Calculated properties

* reaction in water in which H2O2, acting with NH3, oxidizes the Ge–Si bond of GeH3-SiH3 (a molecular model of SiGe), 3 further explicit waters, etchant at 1 mol/L, its parts already together, multistep oxidation: ωB97M-V/SMD//B3LYP-D4 (remark: this method missed its lab check) reactant complex (RC) electronic energy relative to infinitely separated reactants -22.6 kJ mol⁻¹, electronic energy of the Si–O bond-forming first transition state with respect to the separated reactants 0.5 kJ mol⁻¹, electronic energy of the intact-bond intermediate relative to the reactant asymptote -8.5 kJ mol⁻¹, electronic energy of the second transition state relative to the separated reactants (Ge-O forms, Ge-Si breaks, O-O breaks and H transfer) 27.6 kJ/mol, product complex (PC) electronic energy relative to infinitely separated reactants -452.6 kJ mol⁻¹
* breaking of the Sc-O bond by HF(aq) in scandium silicate modeled as the cluster Sc(OH)2(H2O)-OSi(OH)3, 3 further explicit waters, etchant at 1 mol/L, a path on which the metal first binds the new group: ωB97M-V/SMD//B3LYP-D4 (remark: this method missed its lab check; includes the metal's uptake of water; the metal may hold too few waters; forms with a further bridge, which can be much lower, were left out) reactant complex (RC) electronic energy relative to infinitely separated reactants -152.9 kJ mol⁻¹, electronic energy of the Sc–F bond-forming first transition state with respect to the separated reactants -125.7 kJ mol⁻¹, electronic energy of the pre-cleavage intermediate bearing a new non-water ligand on the metal, referenced to the free reactants -179.0 kJ mol⁻¹, electronic energy of TS2 (Sc-O bond cleavage) relative to the separated reactants -125.0 kJ mol⁻¹, product complex (PC) electronic energy relative to infinitely separated reactants -152.3 kJ mol⁻¹
* the aqueous oxidation of the Si-Si bond of SiH2-Si on an edge of a ten-atom cage cut from silicon and capped with H, as on a (100) face (a cluster model of silicon) by H2SO5, 3 further explicit waters, etchant at 1 mol/L, its parts already together, one-step oxidation: ωB97M-V/SMD//B3LYP-D4 (remark: this method missed its lab check) reactant complex (RC) electronic energy relative to infinitely separated reactants -24.4 kJ mol⁻¹, electronic energy of the transition state relative to the separated reactants (2 Si-O bonds form, Si-Si breaks, O-O breaks and 2 H transfers) 91.4 kJ/mol, product complex (PC) electronic energy relative to infinitely separated reactants -506.7 kJ mol⁻¹
* HF2⁻-induced splitting of the Si–Si linkage in SiH(SiH3)(OH)-SiH3 (a molecular model of silicon) in water with NH4⁺ present, 3 further explicit waters, etchant at 1 mol/L, its parts already together, associative path: ωB97M-V/SMD//B3LYP-D4 (remark: this method missed its lab check) reactant complex (RC) electronic energy relative to infinitely separated reactants -33.4 kJ mol⁻¹, electronic energy of the first transition state (Si–F bond formation with 2 hydrogen transfers) with respect to the isolated reactants 0.3 kJ mol⁻¹, electronic energy of the adduct intermediate relative to the separated reactants -21.2 kJ mol⁻¹, second-TS electronic energy referenced to the separated reactants, Si-Si breaks with 3 H transferred 23.0 kJ mol⁻¹, product complex (PC) electronic energy relative to infinitely separated reactants -160.8 kJ mol⁻¹
* Hf silicate Hf-O scission by HF with H3O⁺ (aqueous, cluster model Hf(OSiH3)2(OH)-OSiH3), 3 further explicit waters, etchant at 1 mol/L, its parts already together, a path on which the metal first binds the new group: ωB97M-V/SMD//B3LYP-D4 (remark: this method missed its lab check; includes the metal's uptake of water; the metal may hold too few waters; forms with a further bridge, which can be much lower, were left out) reactant complex (RC) electronic energy relative to infinitely separated reactants -153.1 kJ mol⁻¹, relative electronic energy of TS1 (Hf–F formation and H transfer, separated reactants set to zero) -126.3 kJ mol⁻¹, ΔE_elec of Int1 (incoming non-aqua ligand coordinated to the metal, bond not yet cleaved) relative to infinitely separated reactants -176.6 kJ mol⁻¹, electronic energy of TS2 (H transfer) relative to the separated reactants -173.3 kJ mol⁻¹, electronic energy of the second intermediate (bond intact, new non-water ligand on the metal) relative to separated reactants -185.8 kJ mol⁻¹, ΔEel of the Hf–O bond-breaking transition state TS3 vs. separated reactants -167.4 kJ mol⁻¹
* cleavage of the Si–N bond by H3PO4 in water for the SiF3-NHCH3 cluster model of SiCN, 3 further explicit waters, etchant at 1 mol/L, associative path: ωB97M-V/SMD//B3LYP-D4 (remark: this method missed its lab check) reactant complex (RC) electronic energy relative to infinitely separated reactants -29.2 kJ mol⁻¹, electronic energy of adduct IM1 with respect to the separated reactants -45.2 kJ mol⁻¹, ΔE_elec of transition state TS2 (2-fold H transfer) vs. separated reactants -43.1 kJ mol⁻¹, INT2 (adduct) electronic energy relative to infinitely separated reactants -122.7 kJ mol⁻¹, electronic energy of TS3 (Si–O bond formation) relative to separated reactants -112.0 kJ mol⁻¹, relative electronic energy of intermediate 3 (adduct, separated reactants as zero) -151.4 kJ mol⁻¹
* oxidation of the Ge–Si bond in the SiGe cluster model GeH3-SiH3 by ClO⁻ in water, 3 further explicit waters, etchant at 1 mol/L, one-step oxidation: ωB97M-V/SMD//B3LYP-D4 (remark: this method missed its lab check) reactant complex (RC) electronic energy relative to infinitely separated reactants -21.9 kJ mol⁻¹, electronic energy of the transition state relative to the separated reactants (Ge-O forms, Si-O forms, Ge-Si breaks and O-Cl breaks) -1.7 kJ/mol, product complex (PC) electronic energy relative to infinitely separated reactants -449.1 kJ mol⁻¹
* NH2O⁻ attack on a SiH2(OH)-GeH3 cluster representing SiGe with Si–Ge bond rupture in aqueous medium, 3 further explicit waters, etchant at 1 mol/L, associative path: ωB97M-V/SMD//B3LYP-D4 (remark: this method missed its lab check) reactant complex (RC) electronic energy relative to infinitely separated reactants -77.6 kJ mol⁻¹, relative electronic energy of TS1 (Si–O formation and H transfer, separated reactants set to zero) -50.6 kJ mol⁻¹, electronic energy of adduct IM1 with respect to the separated reactants -76.9 kJ mol⁻¹, electronic energy of TS2 (Si-Ge bond cleavage) relative to the separated reactants -67.5 kJ mol⁻¹, electronic energy change from the isolated reactants to the second intermediate (bond cleaved, center bearing a new group) -88.0 kJ mol⁻¹, TS3 electronic energy (H transfer, vs. free reactants) -64.6 kJ mol⁻¹
* hydrolytic cleavage of the Si-O bond in aqueous Si(CH3)(OH)2-OH (a cluster representing a low-k OSG dielectric), 3 further explicit waters, in pure water, associative path: ωB97M-V/SMD//B3LYP-D4 (remark: this method missed its lab check) reactant complex (RC) electronic energy relative to infinitely separated reactants -41.6 kJ mol⁻¹, electronic energy of the first transition state (Si–O bond formation with 2 hydrogen transfers) with respect to the isolated reactants 56.2 kJ mol⁻¹, electronic energy of the adduct intermediate relative to the separated reactants 51.9 kJ mol⁻¹, electronic energy at the second saddle point (breaking Si···O bond, 2 transfers of H) with the separated reactants taken as zero 55.6 kJ mol⁻¹, product complex (PC) electronic energy relative to infinitely separated reactants -42.1 kJ mol⁻¹
* cleavage of the Ta–O bond by HF in water for the TaO(OH)2-OTaO(OH)2 cluster model of Ta2O5, 6 further explicit waters, etchant at 1 mol/L, a path on which the metal first binds the new group: ωB97M-V/SMD//B3LYP-D4 (remark: this method missed its lab check; includes the metal's uptake of water; the metal may hold too few waters; forms with a further bridge, which can be much lower, were left out) reactant complex (RC) electronic energy relative to infinitely separated reactants -193.4 kJ mol⁻¹, electronic energy of the first transition state (Ta–F bond formation with 2 hydrogen transfers) with respect to the isolated reactants -153.3 kJ mol⁻¹, ΔE_elec of Int1 (incoming non-aqua ligand coordinated to the metal, bond not yet cleaved) relative to infinitely separated reactants -224.0 kJ mol⁻¹, electronic energy of TS2 (H transfer) relative to the separated reactants -175.8 kJ mol⁻¹, electronic energy of the second intermediate (bond intact, new non-water ligand on the metal) relative to separated reactants -207.7 kJ mol⁻¹, ΔEel of the Ta–O bond-breaking transition state TS3 vs. separated reactants -157.5 kJ mol⁻¹
* cleavage by F⁻ with NH4⁺ of the Si–O bond of Si(NH2)3–OSiH3, a silicon oxynitride cluster, in aqueous medium, 3 further explicit waters, etchant at 1 mol/L, its parts already together, associative path: ωB97M-V/SMD//B3LYP-D4 (remark: this method missed its lab check) reactant complex (RC) electronic energy relative to infinitely separated reactants -36.3 kJ mol⁻¹, relative electronic energy of TS1 (Si–O formation and H transfer, separated reactants set to zero) -6.6 kJ mol⁻¹, electronic energy of adduct IM1 with respect to the separated reactants -74.8 kJ mol⁻¹, electronic energy of TS2 (H transfer) relative to the separated reactants -50.6 kJ mol⁻¹, INT2 (adduct) electronic energy relative to infinitely separated reactants -94.2 kJ mol⁻¹, electronic energy of TS3 (Si–F bond formation) relative to separated reactants -52.4 kJ mol⁻¹
* aqueous cleavage of the Si-O bond of SiF-O at a bridgehead of the cage Si(OSiH2O)3SiH (a cluster model of SiO2) by HF, 3 further explicit waters, etchant at 1 mol/L, associative path: ωB97M-V/SMD//B3LYP-D4 (remark: this method missed its lab check) reactant complex (RC) electronic energy relative to infinitely separated reactants -16.6 kJ mol⁻¹, relative electronic energy of TS1 (Si–F formation and H transfer, separated reactants set to zero) -1.3 kJ mol⁻¹, electronic energy of adduct IM1 with respect to the separated reactants -29.7 kJ mol⁻¹, electronic energy of TS2 (H transfer) relative to the separated reactants -18.4 kJ mol⁻¹, INT2 (adduct) electronic energy relative to infinitely separated reactants -20.9 kJ mol⁻¹, ΔEel of the Si–O bond-breaking transition state TS3 vs. separated reactants -20.9 kJ mol⁻¹
* GeH(GeH3)2-GeH3 as a germanium cluster model, Ge-Ge bond oxidized by H2O2(aq) with NH3(aq), 3 further explicit waters, etchant at 1 mol/L, its parts already together, one-step oxidation: ωB97M-V/SMD//B3LYP-D4 (remark: this method missed its lab check) reactant complex (RC) electronic energy relative to infinitely separated reactants -32.0 kJ mol⁻¹, electronic energy of the transition state relative to the separated reactants (2 Ge-O bonds form, Ge-Ge breaks and O-O breaks) 86.0 kJ/mol, product complex (PC) electronic energy relative to infinitely separated reactants -375.4 kJ mol⁻¹
* water-phase oxidation of Si-Si in the silicon model cluster SiH2F-SiH3 by peroxyacetic acid with HF, 3 further explicit waters, etchant at 1 mol/L, its parts already together, multistep oxidation: ωB97M-V/SMD//B3LYP-D4 (remark: this method missed its lab check) reactant complex (RC) electronic energy relative to infinitely separated reactants -28.5 kJ mol⁻¹, relative electronic energy of TS1 (Si–O formation and H transfer, separated reactants set to zero) -14.3 kJ mol⁻¹, electronic energy of the adduct intermediate relative to the separated reactants -16.3 kJ mol⁻¹, electronic energy of the second transition state relative to the separated reactants (Si-O forms, Si-Si breaks, O-O breaks and 3 H transfers) 29.3 kJ/mol, product complex (PC) electronic energy relative to infinitely separated reactants -592.0 kJ mol⁻¹
* ZrF3-NH2 + H3O⁺ acid hydrolysis reaction (aq, Zr–N cleavage, cluster model of oxidized Zr nitride surface), 3 further explicit waters, etchant at 1 mol/L, hydrolysis: ωB97M-V/SMD//B3LYP-D4 (remark: this method missed its lab check; includes the metal's uptake of water; the metal may hold too few waters) reactant complex (RC) electronic energy relative to infinitely separated reactants -242.4 kJ mol⁻¹, electronic energy of the transition state relative to the separated reactants (Zr-N breaks and H transfer) -192.8 kJ/mol, product complex (PC) electronic energy relative to infinitely separated reactants -240.9 kJ mol⁻¹
* HF2⁻ attack on a TaO(OH)2-OTaO(OH)2 cluster representing Ta2O5 with Ta–O bond rupture in aqueous medium, 6 further explicit waters, etchant at 1 mol/L, a path on which the metal first binds the new group: ωB97M-V/SMD//B3LYP-D4 (remark: this method missed its lab check; includes the metal's uptake of water; the metal may hold too few waters; forms with a further bridge, which can be much lower, were left out) reactant complex (RC) electronic energy relative to infinitely separated reactants -189.3 kJ mol⁻¹, electronic energy of the Ta–F bond-forming first transition state with respect to the separated reactants -147.9 kJ mol⁻¹, ΔE_elec of Int1 (incoming non-aqua ligand coordinated to the metal, bond not yet cleaved) relative to infinitely separated reactants -208.3 kJ mol⁻¹, electronic energy of the second transition state relative to the separated reactants (Ta-F forms and 2 H transfers) -166.3 kJ/mol, electronic energy of the second intermediate (bond intact, new non-water ligand on the metal) relative to separated reactants -244.5 kJ mol⁻¹, TS3 electronic energy (H transfer, vs. free reactants) -203.2 kJ mol⁻¹